Calculated properties

rock-salt MgO supercell with 1 of its 16 Mg atoms replaced by Be, (111) film at -2% biaxial strain, space group Cm by r²SCAN+rVV10 (remark: not checked against measurements) => share of O in the valence band edge 0.98, share of O in the conduction band edge 0.50, share of Mg in the conduction band edge 0.42, share of Be in the conduction band edge 0.08
gas-phase ion-pair formation e⁻ + Rh(dmae) → Rh⁻ + dmae⁺ (rearranged) + e⁻, dmae: 2-dimethylaminoethoxo by r²SCAN-D4//ωB97X-D3(BJ) (remark: not checked against measurements; a ground state's spin is unsure; an atom's spin-orbit lowering may be too small) => thermochemical threshold energy at 0 K 7.29 eV
reaction of CH3C(O)OOH with Si(GeH3)2(OSiH3)2 in water to give CH3COOH and Si(GeH3)(OGeH3)(OSiH3)2, undissociated molecules at 1 mol/L in pure water, no explicit solvent by r²SCAN-D4/SMD//B3LYP-D4 (remark: checked against only a few measurements) => Gibbs energy of reaction at 25 °C -457.3 kJ/mol
amorphous In-Ga-Zn oxide (In:Ga:Zn = 4:2:3), O atom (bonded to 3 In and 1 Zn; 3.01 Å from the defect) at an O vacancy (charge 0; the missing O was bonded to 2 In and 1 Ga; nearest metals Ga at 1.4 Å, In at 1.8 Å, In at 2.3 Å, Zn at 2.7 Å and Zn at 3.4 Å) by HSE06 on r²SCAN geometries (remark: such values missed their lab check; a learned potential made the glass) => quadrupole coupling C_Q of ¹⁷O -2.29 MHz
α-cristobalite SiO2(101) slab carrying 4.9 NH2 per nm² of surface, C atom (in C9H24HfN3; bonded to 2 H, N and C; one of 3 alike) of the adsorbed product of the step N-H* + Hf(NEtMe)4 → N-Hf(NEtMe)3* + HNEtMe, coverage 0.61 per nm² by PBEsol ΔSCF on r²SCAN+rVV10 geometries (remark: its lab check passed, but had no case like this; one of several forms of this termination; the surface is metastable, as it has a lower form; the product may have lower forms) => core-level C 1s binding energy (from the vacuum level of the adsorbate-free surface, calibrated to one measured line) 289.85 eV
Mo(110) substrate with a pseudomorphic Nb coating, 3 monolayers by r²SCAN+rVV10 => work function 4.83 eV, shortest distance from the first layer to substrate Mo 2.80 Å, Bader charge per atom of the first layer 0.19 e, magnitude of the top layer's Hirshfeld spin moment per atom 0.00 μB, top layer's d-band centre relative to the Fermi level 1.01 eV
hydroxylated α-Al2O3(0001) surface with 15.3 bridging OH groups per nm², gain peak (mostly the O-H stretch of weakly hydrogen-bonded OH bonded to two Al) in the infrared difference spectrum (after less before, reacting groups only, field normal to the surface, 20 cm-1 line width) of the step O-H* + MoCl5 → O-MoCl4* + HCl, 1.4 nm² cell by r²SCAN+rVV10 (remark: such values missed their lab check in r2SCAN+rVV10; the product may have lower forms) => harmonic wavenumber 3732 cm-1
4H-carborundum, Ga substituting for C (GaC), 4H polytype, hexagonal (h) C site, charge +1, 2 unpaired electrons, no free-carrier scattering, 1e20 defects/cm³, averaged over directions by HSE06 (partly with r²SCAN force constants) + T-matrix and Boltzmann transport (remark: the same calculation in r2SCAN missed its lab check on dopants that give free carriers; the defect's scattering is probably a little low; leaves out scattering by the defect's spin or reorientation; from a small supercell, whose images affect the defect strongly) => lattice thermal conductivity at 300 K (with only the defect's force-constant change) 187 W/(m K)
PH3 adsorbed on fluorinated β-Ga2O3(010) with 2.9 terminal and 8.7 bridging F per nm², coverage 0.73 per nm², intact by r²SCAN+rVV10 (remark: the surface is metastable, as it has a lower form; a bond of the surface opens) => shortest bond from adsorbate P to surface Ga 2.36 Å, largest change in P-H bond length on adsorption -0.021 Å
Si0.5Ge0.5(100)-(2×1), with one H on each dimer atom, C atom (in CH3; bonded to 3 H, and to Si of the surface; one of 2 alike) of reacted InMe3 (split into CH3In (on Ge) and 2 × CH3 (on Si)), coverage 0.82 per nm² by HSE06 ΔSCF on r²SCAN+rVV10 geometries (remark: its lab check passed, but had no case like this; one random arrangement of the alloy; other products may be lower) => core-level C 1s binding energy (from the vacuum level of the adsorbate-free surface, calibrated to one measured line) 289.04 eV
amorphous HfO2 with 6.7 F per nm², reaction Hf* + 4 F* + CH4(g) → Hf vacancy + HfF3(CH3)(g) + HF(g) at a top Hf atom (originally bonded to 5 F and 1 O), 1.19 nm² cell by r²SCAN+rVV10 (remark: this method missed its lab check on which materials etch; one patch of a glass that a learned potential made; the surface is metastable, as it has a lower form) => overall reaction energy per atom removed 6.59 eV
gas-phase dissociation TiMe4 → TiMe3 + CH3 by B2GP-PLYP-D3(BJ)//ωB97X-D3(BJ) (remark: not checked against measurements) => bond dissociation energy at 0 K 2.73 eV